Crystal  Case  Functional  Remark  Result
dissociation of adsorbed CHCO into adsorbed CHC and O on O-precovered Rh(111) (6.0 O atoms per nm²)  supercell area of 1.01 nm²  optB88-vdW//rev-vdW-DF2  the same calculation in rev-vdW-DF2 missed its lab check on clean surfaces' barriers; the barrier may be too high, as the path starts above the reactants' lowest state; the layer rearranges into a higher form than its reference, and a lower one may exist  activation barrier from the adsorbed reactant 2.58 eV; reverse activation barrier from the separately adsorbed products 1.43 eV; energy of the transition state less that on the clean surface, both relative to the gas 1.24 eV
elementary step SiI2CH3* + * → CH3* + SiI2* on Si-terminated TiSi2(111) in the C54 phase  -  r2SCAN+rVV10//rev-vdW-DF2  the same calculation in rev-vdW-DF2 missed its lab check  activation barrier from the adsorbed reactant 1.01 eV
reaction Si(CH3)2(N(C(CH3)(NCH3))(CH3))* → Me-amd* + Si(CH3)2* on Ir(111)  Me-amd: N,N'-dimethylacetamidinate  optB88-vdW//rev-vdW-DF2  the same calculation in rev-vdW-DF2 missed its lab check  activation barrier from the adsorbed reactant 0.32 eV
the reaction SiH3Br* → SiH3* + Br* on Si-terminated tetragonal WSi2(112)  -  r2SCAN+rVV10//rev-vdW-DF2  the same calculation in rev-vdW-DF2 missed its lab check  activation barrier from the adsorbed reactant 0.25 eV; energy of the transition state relative to the gas-phase reactant -0.17 eV
the reaction CH3NH* → CH3N* + H* on Mo(110)  -  r2SCAN+rVV10//rev-vdW-DF2  the same calculation in rev-vdW-DF2 missed its lab check  activation barrier from the adsorbed reactant 0.37 eV
Al(C2H5)F(a) → AlF(a) + C2H5(a) at the Al-terminated RuAl(100) surface  -  RPBE//rev-vdW-DF2  -  activation barrier from the adsorbed reactant 0.70 eV
SiH3CH3_ads → CH3_ads + SiH3_ads step on the Ru/Si-terminated surface of CsCl-type RuSi(110)  -  rev-vdW-DF2  this method missed its lab check; it probably has a faster way to split  activation barrier from the adsorbed reactant 1.39 eV; energy of the transition state relative to the gas-phase reactant -0.26 eV
the reaction CH2CHC* → CHCHC* + H* on Mo/Si-terminated tetragonal MoSi2(110)  -  r2SCAN+rVV10//rev-vdW-DF2  the same calculation in rev-vdW-DF2 missed its lab check  activation barrier from the adsorbed reactant 1.00 eV
bond-breaking step that turns adsorbed Al(CH3)2Cl2 into adsorbed Al(CH3)2Cl plus chlorine adatom on Al/Co-terminated CoAl(110)  -  rev-vdW-DF2  this method missed its lab check; a bond is so stretched that an adsorbate may be little more than its pieces; a pose with a barely broken bond is lower  activation barrier from the adsorbed reactant 0.26 eV
Cl atom transfer from adsorbed SiClCH2CHCH2 to the Si-terminated CoSi2(111) surface, leaving SiCH2CHCH2*  -  RPBE//rev-vdW-DF2  the saddle has no imaginary mode on a rigid slab  activation barrier from the adsorbed reactant 0.86 eV
dissociation of adsorbed CH3CHCH2 into CH2CHCH2* and H* on Al-terminated θ-CuAl2(001)  -  r2SCAN+rVV10//rev-vdW-DF2  the same calculation in rev-vdW-DF2 missed its lab check  activation barrier from the adsorbed reactant 1.60 eV; energy of the transition state relative to the gas-phase reactant 0.29 eV
dissociation of adsorbed cyclo[C(CH2CH3)CH2CH2CH2CH2CH2] into cyclo[C(CH2CH3)CH2CH2CH2CH2CH]* and H* on Ru(10-15)  -  r2SCAN+rVV10//rev-vdW-DF2  the same calculation in rev-vdW-DF2 missed its lab check  activation barrier from the adsorbed reactant 0.18 eV
reaction of adsorbed Ti(NH)I2 to give adsorbed Ti(HI)NI on a slab of TiN(100) terminated by N/Ti  -  optB88-vdW//rev-vdW-DF2  the same calculation in rev-vdW-DF2 missed its lab check  activation barrier from the adsorbed reactant 2.84 eV
SiClCH3* -> SiCH3* + Cl* on IrSi(011) with Si termination, in the b < a < c setting  -  RPBE//rev-vdW-DF2  -  activation barrier from the adsorbed reactant 0.24 eV
the reaction Al(N(CH3)2)2(Me-amd)* → Al(N(CH3)2)(Me-amd)* + N(CH3)2* on Al/Rh-terminated RhAl(110)  Me-amd: N,N'-dimethylacetamidinate  rev-vdW-DF2  this method missed its lab check; the barrier may be far too high, as the path may not begin at the reactant's lowest pose  activation barrier from the adsorbed reactant 0.83 eV; energy of the transition state relative to the gas-phase reactant -1.73 eV
I atom transfer from adsorbed Al(CH3O)I2 to the Al-terminated Al3Ta(110) surface, leaving Al(CH3O)I*  -  r2SCAN+rVV10//rev-vdW-DF2  the same calculation in rev-vdW-DF2 missed its lab check  activation barrier from the adsorbed reactant 0.54 eV; energy of the transition state relative to the gas-phase reactant -2.72 eV
CCCCC(ads) → CCC(ads) + C2(ads) on δ-Ni2Si(100) with Ni termination, axes b < a < c  -  rev-vdW-DF2  this method missed its lab check; the surface itself rearranges  activation barrier from the adsorbed reactant 1.47 eV
bond-breaking step that turns adsorbed CHC into adsorbed C2 plus hydrogen adatom on Ni/Si-terminated NiSi(111)  -  rev-vdW-DF2  this method missed its lab check; the surface itself rearranges  activation barrier from the adsorbed reactant 0.98 eV
CH3O* -> CH3* + O* on PtSi(011) with Si termination, in the b < a < c setting  -  optB88-vdW//rev-vdW-DF2  the same calculation in rev-vdW-DF2 missed its lab check  activation barrier from the adsorbed reactant 2.13 eV
the reaction CH2CH* → C2H2* + H* on Si-terminated MnP-type RhSi(011) (axes b < a < c)  -  rev-vdW-DF2  this method missed its lab check  activation barrier from the adsorbed reactant 1.10 eV
bond-breaking step that turns adsorbed AlI3 into adsorbed AlI2 plus iodine adatom on Al/Ir-terminated IrAl(110)  -  optB88-vdW//rev-vdW-DF2  the same calculation in rev-vdW-DF2 missed its lab check; it probably has a faster way to split  activation barrier from the adsorbed reactant 0.05 eV; energy of the transition state relative to the gas-phase reactant -3.14 eV
conversion of adsorbed Cp to adsorbed CHCHCHCHCH on Ni(111)  -  rev-vdW-DF2  this method missed its lab check  activation barrier from the adsorbed reactant 0.90 eV
O atom transfer from adsorbed CH2C(CH)O to the Si-terminated NiSi2(111) surface, leaving CH2CCH*  -  rev-vdW-DF2  this method missed its lab check  activation barrier from the adsorbed reactant 1.19 eV
Ta(NH2)(HI)* dissociation into Ta(NH2)* + HI* on the nitrogen-terminated (10-11) surface of ε-TaN  -  r2SCAN+rVV10//rev-vdW-DF2  the same calculation in rev-vdW-DF2 missed its lab check  activation barrier from the adsorbed reactant 0.35 eV